{"formula": "wurtzite-phase ZnO", "case": "-1% biaxially strained (0001) film, concerted polarization flip through the flat-layered hexagonal structure", "xc": "r2SCAN+rVV10", "cell volume per cation at the saddle point [Å³]": 21.65, "transition-state c/a ratio": 1.536, "computed band-gap energy (at the transition state) [eV]": 1.42}
{"formula": "tetragonal (P42/nmc) phase of ZrO2 doped with Lu on 6.25% of cation sites, with 1.56% of the O sites vacant for charge compensation", "case": "on a (111) polar-phase template at -2% epitaxial strain, in its own energetically favored orientation, one Zr30Lu2O63 quasirandom configuration", "xc": "r2SCAN+rVV10", "volume per cation [Å³]": 33.36, "average in-plane normal stress, (σ1 + σ2)/2, tension positive [GPa]": -3.2}